crystal & symmetry & system & method & remark & result \\
\hline
alpha-quartz SiO2 & P3221 & Re on Si's site, in its lowest form at each charge & hybrid DFT (HSE06) & the supercell may bias an open shell's anisotropy; not checked against measurements & lowest principal elastic dipole moment at charge 0 (positive sign: defect expands the lattice) -1.5 eV; intermediate principal elastic dipole component, charge 0 (sign convention: positive = expansive) 3.5 eV; P_1 in the 0 charge state (elastic dipole principal values ordered P_1 ≥ P_2 ≥ P_3, positive for dilatation of the crystal) 6.8 eV \\
sapphire (Al2O3) & - & K interstitial defect, at the lowest point of the migration energy curve & hybrid DFT (HSE06) & a rival form or path lies close; not checked against measurements & minimum eigenvalue of the elastic dipole tensor P(q = +1), electron chemical potential at the VBM (positive for a defect that expands the host) 32.0 eV; second-largest principal value of the elastic dipole tensor P_ij at q = +1 with the Fermi level at the valence band edge (positive sign for expansion) 36.9 eV; maximum eigenvalue of the elastic dipole tensor P_ij for q = +1 and E_F = E_VBM (positive = expansive) 50.5 eV \\
diamond cubic Si & - & substitutional Tc dopant, lowest-energy configuration for each charge state & DFT (r2SCAN) & - & lowest principal elastic dipole moment at charge 0 (positive sign: defect expands the lattice) 0.2 eV; intermediate principal elastic dipole component, charge 0 (sign convention: positive = expansive) 0.2 eV; P_1 in the 0 charge state (elastic dipole principal values ordered P_1 ≥ P_2 ≥ P_3, positive for dilatation of the crystal) 1.5 eV \\
4H-SiC & - & S replacing Si, lowest-energy configuration for each charge state & hybrid DFT (HSE06) & the same atoms are lower as another defect; not checked against measurements & minimum eigenvalue of the elastic dipole tensor P(q = +1), electron chemical potential at the VBM (positive for a defect that expands the host) -5.6 eV; second-largest principal value of the elastic dipole tensor P_ij at q = +1 with the Fermi level at the valence band edge (positive sign for expansion) 0.3 eV; maximum eigenvalue of the elastic dipole tensor P_ij for q = +1 and E_F = E_VBM (positive = expansive) 12.2 eV \\
monoclinic HfZrO4 & Pc, No. 7 & N interstitial defect, atomically ordered alloy, minimum-energy site along the migration pathway & DFT (r2SCAN) & a rival form or path lies close; not checked against measurements & minimum eigenvalue of the elastic dipole tensor P(q = -3), electron chemical potential at the VBM (positive for a defect that expands the host) 2.7 eV; second-largest principal value of the elastic dipole tensor P_ij at q = -3 with the Fermi level at the valence band edge (positive sign for expansion) 13.4 eV; maximum eigenvalue of the elastic dipole tensor P_ij for q = -3 and E_F = E_VBM (positive = expansive) 25.7 eV \\
bixbyite In2O3 & Ia-3, No. 206 & Na interstitial defect, at the lowest point of the migration energy curve & DFT-PBEsol & a rival form or path lies close; not checked against measurements & minimum eigenvalue of the elastic dipole tensor P(q = +1), electron chemical potential at the VBM (positive for a defect that expands the host) 8.4 eV; second-largest principal value of the elastic dipole tensor P_ij at q = +1 with the Fermi level at the valence band edge (positive sign for expansion) 8.4 eV; maximum eigenvalue of the elastic dipole tensor P_ij for q = +1 and E_F = E_VBM (positive = expansive) 8.7 eV \\
wurtzite AlN & P63mc & B on Al's site next to B on Al's site, in its lowest form at each charge & hybrid DFT (HSE06) & not checked against measurements & minimum eigenvalue of the elastic dipole tensor P(q = +1), electron chemical potential at the VBM (positive for a defect that expands the host) -27.4 eV; second-largest principal value of the elastic dipole tensor P_ij at q = +1 with the Fermi level at the valence band edge (positive sign for expansion) -19.9 eV; maximum eigenvalue of the elastic dipole tensor P_ij for q = +1 and E_F = E_VBM (positive = expansive) -11.8 eV \\
wurtzite GaN & P6_3mc, No. 186 & F replacing N complexed with F replacing N, lowest-energy configuration for each charge state & DD-r²SCAN & not checked against measurements & minimum eigenvalue of the elastic dipole tensor P(q = +2), electron chemical potential at the VBM (positive for a defect that expands the host) 6.0 eV; second-largest principal value of the elastic dipole tensor P_ij at q = +2 with the Fermi level at the valence band edge (positive sign for expansion) 12.1 eV; maximum eigenvalue of the elastic dipole tensor P_ij for q = +2 and E_F = E_VBM (positive = expansive) 23.9 eV \\
monoclinic HfO2 & P2_1/c, No. 14 & Zr interstitial defect, at the lowest point of the migration energy curve & DFT (r2SCAN) & a rival form or path lies close; not checked against measurements & minimum eigenvalue of the elastic dipole tensor P(q = +2), electron chemical potential at the VBM (positive for a defect that expands the host) 1.3 eV; second-largest principal value of the elastic dipole tensor P_ij at q = +2 with the Fermi level at the valence band edge (positive sign for expansion) 18.7 eV; maximum eigenvalue of the elastic dipole tensor P_ij for q = +2 and E_F = E_VBM (positive = expansive) 30.2 eV \\
monoclinic ZrO2 & P2_1/c, No. 14 & Re replacing Zr, lowest-energy configuration for each charge state & hybrid DFT (HSE06) & the supercell may bias an open shell's anisotropy; not checked against measurements & lowest principal elastic dipole moment at charge 0 (positive sign: defect expands the lattice) -8.3 eV; intermediate principal elastic dipole component, charge 0 (sign convention: positive = expansive) -1.1 eV; P_1 in the 0 charge state (elastic dipole principal values ordered P_1 ≥ P_2 ≥ P_3, positive for dilatation of the crystal) 3.5 eV \\
MgO & Fm-3m & interstitial Ag, in the lowest form on its migration path & hybrid DFT (HSE06) & a rival form or path lies close; not checked against measurements & minimum eigenvalue of the elastic dipole tensor P(q = +1), electron chemical potential at the VBM (positive for a defect that expands the host) 25.8 eV; second-largest principal value of the elastic dipole tensor P_ij at q = +1 with the Fermi level at the valence band edge (positive sign for expansion) 37.1 eV; maximum eigenvalue of the elastic dipole tensor P_ij for q = +1 and E_F = E_VBM (positive = expansive) 37.1 eV \\
β-Si3N4 & - & Ta interstitial defect, lowest-energy configuration for each charge state & DFT (r2SCAN) & the supercell may bias an open shell's anisotropy; not checked against measurements & lowest principal elastic dipole moment at charge 0 (positive sign: defect expands the lattice) 1.1 eV; intermediate principal elastic dipole component, charge 0 (sign convention: positive = expansive) 1.1 eV; P_1 in the 0 charge state (elastic dipole principal values ordered P_1 ≥ P_2 ≥ P_3, positive for dilatation of the crystal) 19.4 eV \\
rutile SnO2 & P42/mnm & interstitial B, in the lowest form on its migration path & hybrid DFT (HSE06) & not checked against measurements & minimum eigenvalue of the elastic dipole tensor P(q = +3), electron chemical potential at the VBM (positive for a defect that expands the host) 3.6 eV; second-largest principal value of the elastic dipole tensor P_ij at q = +3 with the Fermi level at the valence band edge (positive sign for expansion) 3.6 eV; maximum eigenvalue of the elastic dipole tensor P_ij for q = +3 and E_F = E_VBM (positive = expansive) 9.9 eV \\
cubic Cu2O & Pn-3m, No. 224 & Cl replacing O complexed with a H interstitial defect, lowest-energy configuration for each charge state & DFT (r2SCAN) & the supercell may bias an open shell's anisotropy; not checked against measurements & minimum eigenvalue of the elastic dipole tensor P(q = -1), electron chemical potential at the VBM (positive for a defect that expands the host) -7.0 eV; second-largest principal value of the elastic dipole tensor P_ij at q = -1 with the Fermi level at the valence band edge (positive sign for expansion) -4.1 eV; maximum eigenvalue of the elastic dipole tensor P_ij for q = -1 and E_F = E_VBM (positive = expansive) 0.4 eV \\
cubic BN & F-43m, No. 216 & O replacing N complexed with a B vacancy, lowest-energy configuration for each charge state & hybrid DFT (HSE06) & not checked against measurements & lowest principal elastic dipole moment at charge 0 (positive sign: defect expands the lattice) -1.2 eV; intermediate principal elastic dipole component, charge 0 (sign convention: positive = expansive) -1.2 eV; P_1 in the 0 charge state (elastic dipole principal values ordered P_1 ≥ P_2 ≥ P_3, positive for dilatation of the crystal) 7.5 eV \\
Ge-I & - & Ge vacancy, lowest-energy configuration for each charge state & DD-r²SCAN & the spin is unsure & lowest principal elastic dipole moment at charge 0 (positive sign: defect expands the lattice) -13.7 eV; intermediate principal elastic dipole component, charge 0 (sign convention: positive = expansive) -13.7 eV; P_1 in the 0 charge state (elastic dipole principal values ordered P_1 ≥ P_2 ≥ P_3, positive for dilatation of the crystal) 0.4 eV \\
beta-Ga2O3 & C2/m & interstitial Mn, in the lowest form on its migration path & DFT (r2SCAN) & a rival form or path lies close; the supercell may bias an open shell's anisotropy; not checked against measurements & minimum eigenvalue of the elastic dipole tensor P(q = +3), electron chemical potential at the VBM (positive for a defect that expands the host) 15.1 eV; second-largest principal value of the elastic dipole tensor P_ij at q = +3 with the Fermi level at the valence band edge (positive sign for expansion) 18.0 eV; maximum eigenvalue of the elastic dipole tensor P_ij for q = +3 and E_F = E_VBM (positive = expansive) 22.4 eV \\
zincite (ZnO) & - & Na replacing Zn complexed with a H interstitial defect, lowest-energy configuration for each charge state & DFT (r2SCAN) & not checked against measurements & lowest principal elastic dipole moment at charge 0 (positive sign: defect expands the lattice) 8.1 eV; intermediate principal elastic dipole component, charge 0 (sign convention: positive = expansive) 8.4 eV; P_1 in the 0 charge state (elastic dipole principal values ordered P_1 ≥ P_2 ≥ P_3, positive for dilatation of the crystal) 8.9 eV \\
cubic InP & F-43m, No. 216 & Ru interstitial defect, at the lowest point of the migration energy curve & DD-r²SCAN & a rival form or path lies close; the same calculation in r2SCAN missed its lab check & lowest principal elastic dipole moment at charge 0 (positive sign: defect expands the lattice) 3.0 eV; intermediate principal elastic dipole component, charge 0 (sign convention: positive = expansive) 3.0 eV; P_1 in the 0 charge state (elastic dipole principal values ordered P_1 ≥ P_2 ≥ P_3, positive for dilatation of the crystal) 9.9 eV \\
Nb & Im-3m & Zn on Nb's site next to a vacancy of Nb, in the lowest form on its migration path & DFT (r2SCAN) & the same calculation in PBEsol missed its lab check & minimum principal component of the elastic dipole tensor (positive = expansive) -14.0 eV; second-largest principal component of the elastic dipole tensor (positive if the defect expands the lattice) -14.0 eV; largest principal value of the elastic dipole tensor (positive for lattice expansion) -11.1 eV \\
monoclinic InGaZnO4 & P2/m, No. 10 & N replacing O complexed with N replacing O, cation-ordered structure, lowest-energy configuration for each charge state & DD-r²SCAN & the supercell may bias an open shell's anisotropy; not checked against measurements & minimum eigenvalue of the elastic dipole tensor P(q = -1), electron chemical potential at the VBM (positive for a defect that expands the host) 3.2 eV; second-largest principal value of the elastic dipole tensor P_ij at q = -1 with the Fermi level at the valence band edge (positive sign for expansion) 4.6 eV; maximum eigenvalue of the elastic dipole tensor P_ij for q = -1 and E_F = E_VBM (positive = expansive) 6.5 eV \\
CuAu-I ordered InGaAs2 & - & As vacancy, atomically ordered alloy, global-minimum geometry for each charge state q & DD-r²SCAN & not checked against measurements & minimum eigenvalue of the elastic dipole tensor P(q = +1), electron chemical potential at the VBM (positive for a defect that expands the host) -10.5 eV; second-largest principal value of the elastic dipole tensor P_ij at q = +1 with the Fermi level at the valence band edge (positive sign for expansion) -3.9 eV; maximum eigenvalue of the elastic dipole tensor P_ij for q = +1 and E_F = E_VBM (positive = expansive) 3.7 eV \\
zinc-blende SiGe & F-43m & Hg on Si's site, an ordered alloy, in its lowest form at each charge & DFT (r2SCAN) & not checked against measurements & minimum eigenvalue of the elastic dipole tensor P(q = -1), electron chemical potential at the VBM (positive for a defect that expands the host) 0.5 eV; second-largest principal value of the elastic dipole tensor P_ij at q = -1 with the Fermi level at the valence band edge (positive sign for expansion) 8.3 eV; maximum eigenvalue of the elastic dipole tensor P_ij for q = -1 and E_F = E_VBM (positive = expansive) 8.3 eV \\
cubic Y2O3 & Ia-3, No. 206 & O self-interstitial complexed with an O self-interstitial, lowest-energy configuration for each charge state & DFT (r2SCAN) & not checked against measurements & lowest principal elastic dipole moment at charge 0 (positive sign: defect expands the lattice) 4.6 eV; intermediate principal elastic dipole component, charge 0 (sign convention: positive = expansive) 16.2 eV; P_1 in the 0 charge state (elastic dipole principal values ordered P_1 ≥ P_2 ≥ P_3, positive for dilatation of the crystal) 19.7 eV \\
rock-salt TiN & Fm-3m, No. 225 & Ag replacing Ti complexed with a Ti vacancy, at the lowest point of the migration energy curve & RPBE & a rival form or path lies close; not checked against measurements & minimum principal component of the elastic dipole tensor (positive = expansive) 4.9 eV; second-largest principal component of the elastic dipole tensor (positive if the defect expands the lattice) 6.3 eV; largest principal value of the elastic dipole tensor (positive for lattice expansion) 10.3 eV \\
cubic diamond (C) & - & H interstitial defect, lowest-energy configuration for each charge state & HSEsol & - & minimum eigenvalue of the elastic dipole tensor P(q = -1), electron chemical potential at the VBM (positive for a defect that expands the host) 2.5 eV; second-largest principal value of the elastic dipole tensor P_ij at q = -1 with the Fermi level at the valence band edge (positive sign for expansion) 2.5 eV; maximum eigenvalue of the elastic dipole tensor P_ij for q = -1 and E_F = E_VBM (positive = expansive) 42.4 eV \\